{"formula": "BaSrIn2Se5", "sg": "Cmc21", "xc": "DFT-r2SCAN", "volume [Å³/atom]": 28.8}
{"formula": "CuSc2TaN4 (copper scandium tantalum nitride)", "sg": "P-3m1", "xc": "DFT-r2SCAN", "magnetic moment [Bohr magnetons per atom]": 0.00}
{"formula": "Sc2GaTiO5", "sg": "Pm", "xc": "r2SCAN+U", "magnetic moment [Bohr magnetons per atom]": 0.00}
{"formula": "HfMo2O5 (hafnium molybdenum oxide)", "sg": "P-1", "xc": "r2SCAN+rVV10", "ΔH_f [eV per atom]": -2.61}
{"formula": "Rh4Zn3Si (rhodium zinc silicide)", "sg": "R-3m", "xc": "DFT-r2SCAN", "calculated bandgap [eV]": 0.00}
{"formula": "ScAl3C3 (scandium aluminum carbide)", "sg": "Pnma", "xc": "derived from HSE06 under pressure (with r2SCAN's cells and pressures)", "absolute value of dE_g/d ln V in HSE06 [eV]": 0.79}
{"formula": "Cu3Zn2O5 (copper zinc oxide)", "sg": "C2", "xc": "DFT-r2SCAN", "density ρ [g/cm³]": 5.93, "decomposition energy ΔE_d (compound minus competing phases) [meV/atom]": 32, "E_coh [eV per atom]": 3.97}
{"formula": "TmPtScO5 (thulium platinum scandium oxide)", "sg": "P3m1", "xc": "DFT-r2SCAN", "density ρ [g/cm³]": 8.58, "decomposition energy ΔE_d (compound minus competing phases) [meV/atom]": 291}
{"formula": "GaNbSbO5", "sg": "C2/c", "xc": "r2SCAN+rVV10", "magnetic moment [Bohr magnetons per atom]": 0.00}
{"formula": "Cr-Co-Ga compound Cr2CoGa", "sg": "Pmma", "xc": "DFT-r2SCAN", "density ρ [g/cm³]": 7.85, "decomposition energy ΔE_d (compound minus competing phases) [meV/atom]": 12, "E_coh [eV per atom]": 3.72, "DOS at the Fermi level [per eV per atom]": 0.22}
{"formula": "Sr2Y2CP2", "sg": "P4/nmm", "xc": "DFT-r2SCAN", "density ρ [g/cm³]": 3.53, "decomposition energy ΔE_d (compound minus competing phases) [meV/atom]": 29, "E_coh [eV per atom]": 4.85, "DOS at the Fermi level [per eV per atom]": 0.24}
{"formula": "Th-Sc-Co-Pd compound Th4ScCoPd14", "sg": "C2/m", "case": "(110)-oriented surface", "xc": "DFT-r2SCAN", "specific surface energy [J/m²]": 1.56}
{"formula": "CaFe8In4V2O24", "sg": "P-3m1", "xc": "r2SCAN+U", "ΔH_f [eV per atom]": -1.96}
{"formula": "WAs (tungsten arsenide)", "sg": "Pnma", "xc": "r2SCAN+rVV10", "volume [Å³/atom]": 16.2}
{"formula": "V4MnNiIrSn", "sg": "P1", "xc": "DFT-r2SCAN", "ΔH_f [eV per atom]": -0.32}
{"formula": "Ni3Mo8N12 (nickel molybdenum nitride)", "sg": "C2/m", "xc": "DFT-r2SCAN", "ΔH_f [eV per atom]": -0.40}
{"formula": "TiMo2Fe2Ru4Zn2Sb", "sg": "I4/mmm", "xc": "DFT-r2SCAN", "incompressibility [GPa]": 207}
{"formula": "TiIrO4", "sg": "P21/c", "xc": "DFT-r2SCAN", "density ρ [g/cm³]": 7.99, "decomposition energy ΔE_d (compound minus competing phases) [meV/atom]": 31, "E_coh [eV per atom]": 5.97, "DOS at the Fermi level [per eV per atom]": 0.24}
{"formula": "CuNiCoFeO4", "sg": "P4/nmm", "xc": "r2SCAN+U", "ΔH_f [eV per atom]": -1.12}
{"formula": "VRhGe (vanadium rhodium germanide)", "sg": "Pnma", "case": "(201)-oriented surface", "xc": "DFT-r2SCAN", "specific surface energy [J/m²]": 1.95}
{"formula": "LiTi(HF2)F4", "sg": "P-1", "xc": "HSEsol", "calculated bandgap [eV]": 4.32}
{"formula": "YScSe3", "sg": "Pnma", "case": "no spin", "xc": "r2SCAN+rVV10", "density ρ [g/cm³]": 5.14, "E_coh [eV per atom]": 5.41}
{"formula": "Rh-Ir-Al compound RhIrAl2", "sg": "P4/mmm", "xc": "DFT-r2SCAN", "rigidity modulus [GPa]": 121, "modulus of elasticity in tension [GPa]": 309}
{"formula": "Ca3TiO5", "sg": "P-1", "xc": "DFT-r2SCAN", "ΔH_f [eV per atom]": -3.26}